First-principles data

- tetragonal LaSbO (space group I4/mmm): r2SCAN nearest-neighbour bond length d(La–O) 2.43 angstrom, shortest Sb–Sb bond length 3.04 angstrom
- Na3PmTb2Se6 (space group C2/m): r2SCAN+rVV10 nearest-neighbour bond length d(Tb–Se) 2.87 angstrom, nearest-neighbour bond length d(Pm–Se) 2.93 angstrom, nearest-neighbour bond length d(Na–Se) 2.98 angstrom
- rhombohedral ZnNi₁₆Y₂ (space group R3m): r2SCAN shortest Ni–Ni bond length 2.35 angstrom, nearest-neighbour bond length d(Ni–Zn) 2.35 angstrom, nearest-neighbour bond length d(Y–Ni) 2.88 angstrom
- orthorhombic NaK₃S₂ (space group Ibam): r2SCAN+rVV10 nearest-neighbour bond length d(Na–S) 2.82 angstrom, nearest-neighbour bond length d(K–S) 3.08 angstrom
- monoclinic C₂₄H₁₈Cu₂I₂N₄O₃ (space group C2): r2SCAN+rVV10 nearest-neighbour bond length d(Cu–I) 2.61 angstrom
- tetragonal Co₂Fe₄GeSi (space group P-4m2): r2SCAN nearest-neighbour bond length d(Co–Si) 2.42 angstrom, nearest-neighbour bond length d(Fe–Co) 2.42 angstrom, shortest Fe–Fe bond length 2.42 angstrom, nearest-neighbour bond length d(Fe–Ge) 2.45 angstrom
- monoclinic Ga₉Pd₃Sr (space group C2/m): r2SCAN nearest-neighbour bond length d(Pd–Ga) 2.63 angstrom, shortest Ga–Ga bond length 2.64 angstrom, nearest-neighbour bond length d(Sr–Ga) 3.19 angstrom
- tetragonal Cu₂LaP₂ (space group I4/mmm): r2SCAN nearest-neighbour bond length d(Cu–P) 2.35 angstrom, nearest-neighbour bond length d(La–P) 3.13 angstrom
- tetragonal AuPt₆Cr (space group P4/mmm): r2SCAN nearest-neighbour bond length d(Cr–Pt) 2.73 angstrom, shortest Pt–Pt bond length 2.73 angstrom, nearest-neighbour bond length d(Pt–Au) 2.78 angstrom
- orthorhombic PdSrSi₂ (space group Cmcm): r2SCAN nearest-neighbour bond length d(Pd–Si) 2.43 angstrom, shortest Si–Si bond length 2.44 angstrom, nearest-neighbour bond length d(Sr–Si) 3.25 angstrom
- tetragonal GaZrSc₂N (space group P4/mmm): r2SCAN nearest-neighbour bond length d(Sc–N) 2.18 angstrom, nearest-neighbour bond length d(Zr–N) 2.22 angstrom, nearest-neighbour bond length d(Zr–Ga) 3.08 angstrom
- HfCrB4 (space group Cmmm): r2SCAN shortest B–B bond length 1.70 angstrom, nearest-neighbour bond length d(Cr–B) 2.20 angstrom, nearest-neighbour bond length d(Hf–B) 2.50 angstrom
- monoclinic V₈K₂O₂₁ (space group C2/m): r2SCAN nearest-neighbour bond length d(V–O) 1.58 angstrom, nearest-neighbour bond length d(K–O) 2.80 angstrom
- tetragonal NbCs₂I₂Cl₄ (space group I4/mmm): r2SCAN+rVV10 nearest-neighbour bond length d(Nb–Cl) 2.42 angstrom, nearest-neighbour bond length d(Nb–I) 2.82 angstrom, nearest-neighbour bond length d(Cs–Cl) 3.77 angstrom
- monoclinic AuBiO₂ (space group C2/m): r2SCAN nearest-neighbour bond length d(Au–O) 2.00 angstrom, nearest-neighbour bond length d(Bi–O) 2.17 angstrom
- KLiPu2S4 (space group Cmcm): r2SCAN nearest-neighbour bond length d(Li–S) 2.38 angstrom, nearest-neighbour bond length d(Pu–S) 2.78 angstrom, nearest-neighbour bond length d(K–S) 3.22 angstrom
- Fr2LiGdAt6 (space group Fm-3m): r2SCAN+rVV10 nearest-neighbour bond length d(Li–At) 3.02 angstrom, nearest-neighbour bond length d(Gd–At) 3.11 angstrom, nearest-neighbour bond length d(Fr–At) 4.33 angstrom
- orthorhombic FeCoSb₄O₁₂ (space group Cmmm): r2SCAN+U nearest-neighbour bond length d(Sb–O) 1.98 angstrom, nearest-neighbour bond length d(Co–O) 2.05 angstrom, nearest-neighbour bond length d(Fe–O) 2.07 angstrom
- Cs2NiMoSe4 (space group Fddd): r2SCAN+rVV10 nearest-neighbour bond length d(Ni–Se) 2.34 angstrom, nearest-neighbour bond length d(Mo–Se) 2.36 angstrom, nearest-neighbour bond length d(Cs–Se) 3.60 angstrom
- CaGa2S4 (space group Fddd): r2SCAN nearest-neighbour bond length d(Ga–S) 2.25 angstrom, nearest-neighbour bond length d(Ca–S) 3.00 angstrom
- monoclinic PuSrCl₄ (space group C2/c): r2SCAN+U nearest-neighbour bond length d(Pu–Cl) 2.93 angstrom, nearest-neighbour bond length d(Sr–Cl) 3.00 angstrom
- tetragonal HoBa₂O₃Cl (space group P4/nmm): r2SCAN nearest-neighbour bond length d(Ho–O) 2.13 angstrom, nearest-neighbour bond length d(Ba–O) 2.51 angstrom, nearest-neighbour bond length d(Ho–Cl) 3.06 angstrom
- CoSn8 (space group P-62m): r2SCAN nearest-neighbour bond length d(Co–Sn) 2.73 angstrom, shortest Sn–Sn bond length 3.18 angstrom
- monoclinic NpCeTl₂Se₄ (space group P2/m): r2SCAN+rVV10 nearest-neighbour bond length d(Np–Se) 2.94 angstrom, nearest-neighbour bond length d(Ce–Se) 2.97 angstrom, nearest-neighbour bond length d(Tl–Se) 3.30 angstrom